{"formula": "In diffusion in bulk Ir", "xc": "PBEsol", "remark": "the same calculation in r2SCAN missed its lab check", "energy barrier for migration of the pair formed by In on an Ir site and an Ir vacancy [eV]": 2.76}